| Crystal | Space group | Case | Functional | Result |
|---|---|---|---|---|
| Sr7CaRu4Ga4 | R3m | - | r2SCAN | density of states within about 0.4 eV of the Fermi energy 0.649 states/eV per atom; ΔH_mix relative to Sr2RuGa (R3m) and Ca2RuGa (R3m) 0.585 meV atom⁻¹ |
| NiAs-type niobium monosulfide | P6_3/mmc | N replacing S (N_S), site fraction 1/18 | PBEsol | density of states within about 0.4 eV of the Fermi energy 0.609 states/eV per atom |
| Ta2Nb3C4 | C2/m | neutral native Nb interstitial (Nb_i), calculated in a cell of 27 atoms | GAM | density of states within about 0.4 eV of the Fermi energy 0.388 states/eV per atom |
| Ba3MgAg2 | P4/mmm | neutral Ag antisite on the Mg site (Ag_Mg), calculated in a cell of 24 atoms | PBEsol | density of states within about 0.4 eV of the Fermi energy 0.876 states/eV per atom |
| Sc3PtAu2In3 | P31m | - | r2SCAN+SOC | density of states within about 0.4 eV of the Fermi energy 0.404 states/eV per atom |
| Y5SiSe5 | P-1 | neutral native Se interstitial (Se_i), calculated in a cell of 33 atoms | LDA | density of states within about 0.4 eV of the Fermi energy 0.256 states/eV per atom |
| IrCu2Al3 | P4/mmm | - | r2SCAN | density of states within about 0.4 eV of the Fermi energy 0.298 states/eV per atom |
| delta-MoN | P63mc | Re substituting for Mo (site 1 of 2), 1 in 16 | r2SCAN | density of states within about 0.4 eV of the Fermi energy 0.350 states/eV per atom |
| LaYAl2 | Fm-3m | Pb replacing Al (Pb_Al), site fraction 1/16 | HSE06 | density of states within about 0.4 eV of the Fermi energy 0.339 states/eV per atom |
| Ir3CuAl4 | P4/mmm | neutral Ir monovacancy (V_Ir) (site 1 of 2), calculated in a cell of 32 atoms | HSE06 | density of states within about 0.4 eV of the Fermi energy 0.185 states/eV per atom |
| Pt4Cu3AgBi8 | P-3m1 | - | optB88-vdW | density of states within about 0.4 eV of the Fermi energy 0.397 states/eV per atom |
| TiNb2As | I-4 | - | HSE06 | density of states within about 0.4 eV of the Fermi energy 0.564 states/eV per atom |
| ZrTi5C6 | P-3m1 | vanadium replacing Ti (site 1 of 3), doped with 20% vanadium | HSE06 | density of states within about 0.4 eV of the Fermi energy 0.171 states/eV per atom |
| dicalcium cuprate | Immm | Ga replacing Cu (Ga_Cu), site fraction 1/5 | rev-vdW-DF2 | density of states within about 0.4 eV of the Fermi energy 0.154 states/eV per atom |
| HfCuGaAl | Pmmm | neutral Cu antisite on the Ga site (Cu_Ga), calculated in a cell of 32 atoms | PBEsol | density of states within about 0.4 eV of the Fermi energy 0.404 states/eV per atom |
| V3Co7 | C2/m | Ta substituting for V (next to 12 Co), 1 in 9 | optPBE-vdW | density of states within about 0.4 eV of the Fermi energy 1.004 states/eV per atom |